Crystal & Symmetry & Case & Theory & Result \\
\hline
USc6C6 & P1 & - & hybrid DFT (HSE06) & calculated energy band gap 0.5 eV \\
Cs18Ti4O17 & P-1 & - & MS2 & calculated density 4.71 g cm⁻³ \\
Zn5Sn2Si3N10 & I-4 & - & r²SCAN+rVV10 & formation energy -0.6 eV/atom \\
SbB3O6 & Cmc2_1 & - & DFT (r2SCAN) & calculated energy band gap 5.4 eV \\
CdBe4Te5 & I-4 & - & hybrid DFT (HSE06) & calculated energy band gap 2.9 eV \\
cesium metavanadate (CsVO3) & Pbcm & - & r²SCAN+rVV10 & G 16 GPa; Young's modulus 40 GPa \\
MgPt5Si & P4/mmm & interstitial boron (B(i)) & DFT (r2SCAN) & binding energy of an extra boron atom to the host lattice 0.78 eV; relaxation volume Ω_rel of an interstitial boron atom 10.7 Å³; change in total magnetization of the cell upon insertion of one B atom 0.00 μB \\
nickel monosilicide (NiSi) & Pmmn & dilute Sb dopant & DFT (r2SCAN) & Sb solution energy E_sol 2.21 eV; Sb dissolution enthalpy under solute-saturated conditions 2.21 eV; V(cell with one Sb solute) − V(pristine cell) 11.1 Å³; excess of the dissolution enthalpy at saturation over its element-referenced value 0.00 eV \\
CoAl3O6 & Ia-3 & - & DFT (r2SCAN) & net spin moment 0.0 μB/atom \\
HfNi & Pmma & - & DFT (r2SCAN) & net spin moment 0.0 μB/atom \\
Ruddlesden–Popper Rb2La2Ti3O10 & - & - & r²SCAN+U+rVV10 & net spin moment 0.0 μB/atom \\
BaNi9Al10 & P3m1 & - & DFT (r2SCAN) & calculated energy band gap 0.0 eV \\
Sc5Th2Zr3C2N8 & Cm & - & DFT (r2SCAN) & volume per atom 13 Å³/atom \\
Y3CBi & Cmmm & - & DFT (r2SCAN) & volume per atom 24 Å³/atom \\
ScZr3Mn2Al6 & P3m1 & - & DFT (r2SCAN) & compression modulus 107 GPa \\
TaVC2 & P6_3/mmc & - & a learned potential, on a structure that the potential relaxed and DFT didn't & volume after relaxation with a machine-learning interatomic potential instead of DFT 9.99 Å³/atom; formation energy from a machine-learning potential on its own relaxed structure without DFT relaxation -0.564 eV/atom; ΔE_MLIP vs. competing phases (MLIP-relaxed, not DFT-relaxed) 69 meV/atom \\